First-principles data

Si(100)-(2×1):H with one H on each dimer atom, etch step (*Si)2(*SiH)SiH + HCl(g) → (*Si)2(*SiH)SiCl + H2(g) (HCl replacing H), 1.18 nm² surface cell / transition-state theory on ωB97M-V//r2SCAN+rVV10 (remark: r2SCAN+rVV10 missed its lab check on barriers) / log10 of the rate of passing over the activation barrier in s⁻¹ per available site, gas reactant at 1 Torr, 25 °C -16.7 / log10 of the rate of passing over the activation barrier in s⁻¹ per available site, gas reactant at 1 Torr, 250 °C -8.1 / log10 of the rate of passing over the activation barrier in s⁻¹ per available site, gas reactant at 1 Torr, 600 °C -3.3 / common logarithm of the elementary-step rate constant in s⁻¹ at 25 °C, referenced to the adsorbed state -10.3 / common logarithm of the elementary-step rate constant in s⁻¹ at 250 °C, referenced to the adsorbed state -0.6
N2O* dissociation to N2* + O* at the (111) surface of rhodium / optB88-vdW//rev-vdW-DF2 (remark: the same calculation in rev-vdW-DF2 missed its lab check) / reaction barrier measured from the adsorbed reactant 0.10 eV / ETS relative to the gas-phase reactant -0.47 eV
InGaZnO4 in the amorphous state, O atom (bonded to 1 In and 2 Ga; 3.03 Å from the defect) at an O vacancy holding one H (charge -1; as H on metal; the missing O was bonded to 3 In and 1 Ga; nearest metals In at 1.6 Å, In at 1.8 Å, In at 2.2 Å, Zn at 3.5 Å and Ga at 3.6 Å) / LAK on r2SCAN geometries (remark: such values missed their lab check; a learned potential made the glass; metals trap two of the electrons, and in HSE06 such forms are almost never as stable as charge +1) / ¹⁷O quadrupolar coupling constant C_Q 5.83 MHz
amorphous In-Zn oxide (In:Zn = 1:3), Zn atom (neighbours O at 2.00, 2.04, 2.09, 2.11 and 2.37 Å; H at 1.74 Å; nearest metal Zn at 2.78 Å; 1.74 Å from the defect) at interstitial H (charge 0; as H on metal; nearest metals Zn at 1.7 Å, Zn at 1.8 Å, Zn at 2.8 Å, Zn at 2.9 Å and In at 2.9 Å) / LAK on r2SCAN geometries (remark: a learned potential made the glass; the structure isn't a minimum in HSE06; the isotropic part lacks core polarization; this form is never the stable one in HSE06) / ⁶⁷Zn Fermi contact coupling constant -44.1 MHz / ⁶⁷Zn hyperfine coupling Axx (smallest-magnitude principal value) -27.9 MHz / intermediate-magnitude principal component of the zinc-67 hyperfine interaction -43.7 MHz / ⁶⁷Zn hyperfine coupling Azz (largest-magnitude principal value) -60.5 MHz
tetragonal Cu-Al compound CuAl2 [I4/mcm], Br_i diffusion / RPBE on rescaled r2SCAN geometries (remark: not checked against measurements; the small cell strains the interstitial, raising its energy; the small cell strains the saddle, raising its energy; the whole cell distorts at a saddle, so it may depend much on the cell's size; one hop wasn't confirmed by a DFT saddle, so a barrier may be higher) / migration energy Em along [001] excluding zero-point energy 0.97 eV / activation energy for migration parallel to [001] including r2SCAN zero-point energy 0.96 eV
appearance of Br⁺ from gaseous SeO2Br2 under electron impact (co-products: SeO2Br + 2 e⁻) / B2GP-PLYP-D3(BJ)//ωB97X-D3(BJ) (remark: not checked against measurements) / thermodynamic threshold (T = 0 K) 13.12 eV
polar orthorhombic (Pca21) HfO2 with La on 6.25% of the cation sites and Nb on 6.25% of the cation sites, (001) film at +2% biaxial strain, one quasi-random Hf28La2Nb2O64 cell / GGA-PBEsol (remark: not checked against measurements) / lattice parameter a 5.357 Å / b 5.158 Å / lattice constant c 5.020 Å
a vacancy of O at the 180° domain wall on (010) in polar orthorhombic (Pca21) Hf0.5Zr0.5O2, with the tetragonal pattern kept and the polar layers in register, cations ordered in planes that alternate along c, charge +2, defect at (0.25, 0.25, 0.25) of the non-polar parent's cell, 4-fold O site, one defect per 53 Å² of wall, wall moving with oxygen staying in its cation tetrahedron / HSE06 on r2SCAN+rVV10 geometries (remark: not checked against measurements) / domain-wall propagation barrier in the absence of the defect, at equal wall area 0.145 eV
GaAs (space group F-43m) doped with 6.9×10²⁰ cm⁻³ Si occupying 3.12% of the Ga sublattice, neutral dopants in a periodic supercell, undoped r2SCAN lattice parameters, without SOC / LAK on r2SCAN geometries (remark: not checked against measurements) / energy of the L-point electron valley measured from the conduction-band edge, without doping 0.269 eV / dopant-induced change in the L-valley offset from the conduction band edge 0.040 eV
H3PO4-mediated Si–O bond scission in the SiO2 model cluster Si(OH)3-OSiF3 in water, with 3 extra explicit water molecules and 1 M etchant, via an associative route other than the lowest route identified / ωB97M-V/C-PCM//B3LYP-D4 (remark: this method missed its lab check) / Gibbs free energy barrier at 25 °C (largest rise from the reactants or any preceding minimum) 76.3 kJ/mol
amorphous In-Ga oxide (In:Ga = 2:1), O atom (bonded to 4 In; 2.94 Å from the defect) at an O vacancy holding two H (charge 0; as two H on metals; the missing O was bonded to 4 In; nearest metals In at 2.1 Å, In at 2.2 Å, In at 2.6 Å, In at 2.6 Å and In at 3.5 Å) / LAK on r2SCAN geometries (remark: such values missed their lab check; a learned potential made the glass) / ¹⁷O quadrupolar coupling constant C_Q -1.51 MHz
a free-standing (-101) film of 8 cation layers cut from monoclinic (P21/c) HfO2, with 3 × (O replaced by NH) on each face per 35 Å² cell / r2SCAN+rVV10 (remark: not checked against measurements; sensitive to the arrangement of H; the k-mesh can miss a band edge) / ionization energy averaged over both surfaces 4.74 eV / electron affinity averaged over both surfaces 0.80 eV / calculated energy band gap (counting any surface states) 3.94 eV